## Pt3NiAl5 (space group P3m1), (11-20) surface, 8.3 Å film
HSE06 results
WF: 4.6 eV

## PdAuCu3 (space group C2/c), (001) surface, 8.7 Å film
TASK results
WF: 4.6 eV

## FePt3Ga (space group C2/c), (100) surface, 8.7 Å film
PBEsol results
WF: 5.1 eV

## Zr8CN2 (001) (space group #12), 14.6 Å slab
r2SCAN results
WF: 4.1 eV

## CaY2Au3 (101) (space group #123), 10.1 Å slab
PBEsol results
WF: 3.4 eV

## Zr2O (001) (space group #58), 9.6 Å slab
r2SCAN+D3(BJ)-ATM results
WF: 3.2 eV

## MgRuGa, (110) slab, thickness of about 14 Å, with substitution of the outermost Ga by Sn
SG4 results
WF: 4.3 eV

## Ni3In2 (10-11) (space group #194), 8.5 Å slab
PBEsol results
WF: 4.4 eV

## Fe4Co (010) (space group #69), 4.0 Å slab
HSE06 results
WF: 4.9 eV

## Mg5Zn (110) (space group #123), 11.2 Å slab
r2SCAN-L results
WF: 3.7 eV

## MgHfNiZn (110) (space group #216), 8.9 Å slab
PBEsol results
WF: 4.1 eV

## CaZrIr2 (110) (space group #123), 11.4 Å slab
LDA results
WF: 4.0 eV